Calculated properties

HSE06-D3(BJ)//r²SCAN+rVV10 gives the reaction OH* + PhCOOH → C7H5O2* + H2O (PhCOOH = benzoic acid) on amorphous HfO2 with 6.7 OH per nm² (1.19 nm² cell) (remark: not checked against measurements; one patch of a glass that a learned potential made; other bonds change too) a reaction energy (from the separated reactants to the separated products) of 0.03 eV and a desorption energy of the gaseous product of 1.74 eV.

r²SCAN+rVV10//rev-vdW-DF2 predicts that *NH3 + *I → *NH2 + *HI on Ir(111) (remark: not checked against measurements) has a reaction energy (each species adsorbed separately) of 2.26 eV.

optB88-vdW//rev-vdW-DF2 gives RhCl(PF3)2_ads + Al(CH3)2_ads → Al(CH3)2Cl_ads + Rh(PF3)2_ads over Rh(111) (remark: this method puts whole depositions too far uphill) a reaction energy (each species adsorbed separately) of 0.20 eV.

PBE0-D3(BJ) on r²SCAN+rVV10 geometries predicts that the reaction Si-CH3 + HCl → Si-Cl + CH4 of one molecule with one Si-CH3 bond in amorphous carbon-doped silicon oxide (SiCOH) with a methyl/Si molar ratio of unity (represented by Si22C22O33H66) (lowest-lying among such bonds considered) (remark: the same calculation in r2SCAN+rVV10 missed its lab check on reaction energies; the glass is a bond-switching model) has a reaction energy (from the free gas and the empty glass, with the by-product removed to the gas, negative if favourable) of -1.19 eV.

RPBE//rev-vdW-DF2 predicts that CHCHCHCC(ads) → CHCHCH(ads) + C2(ads) on RuAl(100) with Al termination (remark: not checked against measurements) has a reaction energy (each species adsorbed separately) of 0.28 eV.

rev-vdW-DF2 predicts that the reaction HI* + Cl* → HCl* + I* on Cu(111) (remark: not checked against measurements) has a reaction energy (each species adsorbed separately) of -0.47 eV.

PBE0-D3(BJ) on r²SCAN+rVV10 geometries predicts that the reaction Si-N + HBr → Si-Br + H-N of one molecule with one Si-N bond in Si2N2O with an amorphous structure (one representative 1.76 Å bond, attacked Si coordinated by 1 O and 3 N, leaving N by 3 Si at 134° and 139° to that bond) (remark: the same calculation in r2SCAN+rVV10 missed its lab check on reaction energies; a learned potential made the glass; the molecule splits at another bond first) has a reaction energy (from the free gas and the empty glass, negative if favourable) of 1.67 eV.

r²SCAN+rVV10//rev-vdW-DF2 predicts that the reaction Ru(C2H5)Cp(CO)2* + O* → Ru(C2H5)(CO)2* + cyclo[CH(O)CHCHCHCH]* on Ru(10-15) (remark: this method puts whole depositions too far uphill) has a reaction energy (each species adsorbed separately) of -0.54 eV.

r²SCAN on r²SCAN+rVV10 geometries predicts that the reaction Ta-O + H2 → Ta-H + H-O of one molecule with one Ta-O bond in Ta2O5 with an amorphous structure (at one 1.98 Å bond selected for low transition-state and product energies, attacked Ta coordinated by 5 O, leaving O by 2 Ta, Ta–O–Ta angle 105°) (remark: the same calculation in r2SCAN+rVV10 missed its lab check on reaction energies; a learned potential made the glass; other bonds change too; the search is unsure in glasses with a metal; reducing the cations instead may be far more favourable; the attacked bond doesn't fully break) has a reaction energy (from the free gas and the empty glass, negative if favourable) of 0.29 eV.

r²SCAN on r²SCAN+rVV10 geometries gives the reaction Si-O + HF → Si-F + H-O of one molecule with one Si-O bond in amorphous silicon oxycarbide with 9% C and no H (modelled as Si42C10O64) (at one 1.68 Å bond picked for a low product, with the attacked Si bonded to 3 O and 1 C, and the leaving O to 2 Si at an angle of 125° to the bond) (remark: the same calculation in r2SCAN+rVV10 missed its lab check on reaction energies; the glass is a bond-switching model) a reaction energy (from the free gas and the empty glass, negative if favourable) of -1.79 eV.

rev-vdW-DF2//r²SCAN+rVV10 predicts that the reaction [C5H14NSi]* + HfCp2Me2 → Me* + [C5H14NSi]Hf(C5H5)2Me* (HfCp2Me2 = bis(cyclopentadienyl)dimethylhafnium) at a full inhibitor layer of (dimethylamino)trimethylsilane (bound by SiMe3(NMe2) → SiC5H14N* + ½ H2; 2.0 per nm²) on bare W(110) (1.48 nm² cell) (remark: not checked against measurements; other bonds change too) has a reaction energy (from the separated reactants to the adsorbed products) of 0.11 eV.

optB88-vdW//rev-vdW-DF2 gives the reaction Al(N(CH3)2)3* + TaI5* → Al(N(CH3)2)3I* + TaI4* on Al-terminated Al3Ta(110) (remark: this method puts whole depositions too far uphill) a reaction energy (each species adsorbed separately) of -0.78 eV.

r²SCAN+rVV10//rev-vdW-DF2 predicts that the reaction Mo(PF2)2(PF3)3* → Mo(PF2)2(PF3)2* + PF3* on Mo(110) (remark: this method puts whole depositions too far uphill; a bond is so stretched that an adsorbate may be little more than its pieces) has a reaction energy (each species adsorbed separately) of -0.47 eV.

HSE06-D3(BJ)//r²SCAN+rVV10 gives the reaction N-H* + Ru(EtCp)2 → N-Ru(EtCp)* + EtCpH (Ru(EtCp)2 = bis(ethylcyclopentadienyl)ruthenium) on AlN(0001), with NH2 on three in four of the top Al atoms and NH3 on the rest (1.00 nm² cell) (remark: not checked against measurements; the polar slab has an unscreened field) a reaction energy (from the separated reactants to the separated products) of 0.92 eV.

rev-vdW-DF2 gives SiH3N(CH3)2* dissociation to SiH2N(CH3)2* + H* on Si-terminated RhSi(011), a MnP-type structure indexed with b < a < c (remark: not checked against measurements) a reaction energy (each species adsorbed separately) of -0.90 eV.

r²SCAN+rVV10 gives the reaction Si-O + NH3 → Si-NH2 + H-O of one molecule with one Si-O bond in porous OSG (SiCOH) with CH3/Si = 2/3 (Si27C18O45H54 cell) (at one 1.63 Å bond in a bridge with Si–O–Si angle 138°, chosen for an energetically low product, nearest neighbours 3 O and 1 C for the attacked Si and 2 Si for the leaving O) (remark: this method missed its lab check on reaction energies; the glass is a bond-switching model) a reaction energy (from the free gas and the empty glass, negative if favourable) of 0.16 eV.